Simulation summary

At the r2SCAN+rVV10 level, Hf3ZrAu4In2 (Amm2) shows a near-Fermi-level density of states (DOS, window half-width ≈ 0.4 eV) of 0.520 states/eV per atom and an energy relative to the composition-weighted average of Hf$_{2}$Au$_{2}$In and Zr$_{2}$Au$_{2}$In in their P42/mnm forms of -0.013 meV per atom.
At the HSE06 level, indium vanadate-V shows a calculated largest eigenvalue gap in the neighborhood of the Fermi level of 3.038 eV and a calculated energy gap between occupied and unoccupied states of 3.038 eV.
According to r2SCAN, Al2 In1 N6 Sc3 (P$\bar{3}$m1) has an a of 3.117 Å and a cell length c of 15.12 Å.
According to r2SCAN, the (001) surface of NiTi (P21/m) (13.9 Å film) has a near-Fermi-level density of states (DOS, window half-width ≈ 0.2 eV) of 0.575 states/eV per atom.
At the MACE-MPA-0 (machine-learned potential) level, Fe3 Gd4 Mn1 Si4 (I$\bar{4}$2m) shows a polycrystalline shear modulus in the Voigt-Reuss-Hill approximation of 48.34 GPa, a polycrystalline Young's modulus (Hill) of 121.5 GPa, a highest phonon frequency at q = 0 for the cell used in the calculation of 353.0 1/cm, an energy relative to the composition-weighted average of GdMnSi and GdFeSi in their P4/nmm forms of 4.190 meV per atom, a Hill-averaged Poisson ratio of 0.257 and a longitudinal acoustic velocity (polycrystalline average) of 4.483 km/s.
According to r2SCAN+SOC, tin at the antimony position in Ca2 Pd3 Sb1 (P6$_{3}$/mmc) (sublattice concentration 1/6) has a near-Fermi-level density of states (DOS, window half-width ≈ 0.4 eV) of 0.469 states/eV per atom.
At the HSE06 level, a (001) slab of N3 Sc1 W1 (P2$_{1}$/m) (15.0 Å thick) shows an electron affinity of 3.3 eV.
According to r2SCAN-L, a neutral Si interstitial in Zr2IrPt3Si4 (P-4m2) (40-atom cell) has a near-Fermi-level density of states (DOS, window half-width ≈ 0.4 eV) of 0.298 states/eV per atom.
According to vdW-DF3-opt1, a (0001) slab of Cd1 Sb2 (P$\bar{3}$m1) (21.9 Å thick) has a work function φ of 5.1 eV.
According to r2SCAN, phosphorus at the selenium position (site 2 of 2) in ordered HgS$_{0.25}$Se$_{0.75}$ (Pmn2$_{1}$) (sublattice concentration 1/12) (remark: doubtful) has a total magnetization of the cell of 0.499 μB and a maximum atom-resolved spin moment of 0.076 μB.
At the PBEsol level, a (111) slab of B1 Ni6 Sn2 (Fm$\bar{3}$m) (8.7 Å thick) shows a surface energy γ of 1.5 J/m2.
At the PBEsol level, SrMg2Pt (R3m) (remark: without LO-TO splitting) shows a highest optical phonon frequency at Γ of 314 1/cm.
According to HSE06, Mn substituting for Mg in MgVO3 (Cmcm) (1 in 6) has a calculated largest eigenvalue gap in the neighborhood of the Fermi level of 3.985 eV, a calculated energy gap between occupied and unoccupied states of 3.985 eV, a total magnetization of the cell of 11 μB and a maximum atom-resolved spin moment of 4.213 μB.
At the r2SCAN+SOC level, Ag1 Cu1 S4 Sn1 Zn1 (P2$_{1}$) shows a ΔH$_{f}$ of -0.5 eV per atom.
According to revPBE0, hafnium at the tin position in stannite copper zinc tin sulfide (20% Hf-doped) has a calculated largest eigenvalue gap in the neighborhood of the Fermi level of 2.250 eV and a calculated energy gap between occupied and unoccupied states of 2.250 eV.
At the HSE06+D3 level, Cl2 Sc2 Se1 Te1 (C2/c) shows a calculated band gap of 1.7 eV.
According to LDA, the (100) surface of MgNi2P2 (I4/mmm) (11.5 Å film) has a near-Fermi-level density of states (DOS, window half-width ≈ 0.2 eV) of 0.422 states/eV per atom.
According to HSE06, a (110) slab of Pb4 S1 Se4 Sn1 (C2/m) (8.1 Å thick) has a mean distance to the closest neighbouring atom of 2.763 Å, a vertical distance between the film's topmost and bottommost nuclei of 7.176 Å and a minimum interatomic distance of 2.677 Å.
According to HSE06, calcium at the barium position (12-fold site) in Ba2 In1 Sr1 (P4mm) (sublattice concentration 1/16) has a substitution energy of 0.0 eV.
In the lab, undoped CsMgI3 (CsNiCl3 type, P63/mmc) shows a band gap of 4.8 eV (approximate value). According to M06-SX, Br substituting for I in CsMgI3 (P63/mmc) (1 in 18) has a calculated largest eigenvalue gap in the neighborhood of the Fermi level of 4.424 eV and a calculated energy gap between occupied and unoccupied states of 4.424 eV.
At the PBEsol level, Co2 Fe1 Pt3 (Cm) shows an a of 4.656 Å, a unit-cell parameter b of 2.679 Å, a cell length c of 12.74 Å, a D$_{calc}$ of 15.87 g/cm^3, a mean distance to the closest neighbouring atom of 2.507 Å and a mean Pt–neighbor distance (12 nearest neighbors) of 2.696 Å.
At the OFR2 level, a neutral C vacancy (next to 3 V and 3 Zr) in ZrV3C4 (R-3m) (32-atom cell) shows a near-Fermi-level density of states (DOS, window half-width ≈ 0.4 eV) of 0.507 states/eV per atom.
At the PBEsol+SOC level, Ga2 O7 V2 (C2/m) shows a maximum atom-resolved spin moment of 0.965 μB and a magnitude of the largest atomic orbital magnetic moment of 0.019 μB.
According to SOGGA11, mercury at the aluminum position (site 8 of 15) in Al13 Co4 (Pnnm) (sublattice concentration 1/78) (remark: doubtful: it includes the strain energy of another functional's geometry) has a substitution energy of 0.8 eV.
At the HSE06 level, Co substituting for Ru in Nb6RuAu (Pm-3) (1 in 4) shows a near-Fermi-level density of states (DOS, window half-width ≈ 0.4 eV) of 0.639 states/eV per atom.
At the HISS level, a (110) slab of Pt4 Rh4 V1 (I4/mmm) (11.5 Å thick) shows a calculated band gap of 0.0 eV.
At the PBEsol level, ordered Sr$_{0.75}$Ca$_{0.25}$ZnO$_{2}$ (Pm) shows an effective mass of electrons of 0.31 m₀.
At the r2SCAN level, the (110) surface of TmVO4 (I41/amd) (5.0 Å film) shows a surface energy γ of 0.9 J/m2.
At the r2SCAN level, lutetium at the niobium position in beta-niobium subcarbide (P$\bar{3}$1m) (sublattice concentration 1/18) shows a substitution energy of 1.1 eV.
At the MACE-MPA-0 (machine-learned potential) level, the (11-20) surface of NaGdSe2 (R-3m) (4.1 Å film) shows a surface energy γ of 0.6 J/m2.
At the r2SCAN level, a neutral aluminum vacancy (next to 8 Pt) in Al4 Pt2 Rh1 Ru1 (P4mm) (32 atoms/cell) shows a mean radial shift ⟨Δr⟩ of the defect's first neighbours (negative if inward) of -0.019 Å and a largest displacement magnitude among host-lattice atoms of 0.068 Å.
At the r2SCAN level, a (11$\bar{2}$0) slab of Cd1 Se3 Zn2 (P3m1) (8.2 Å thick) shows a calculated band gap of 2.1 eV.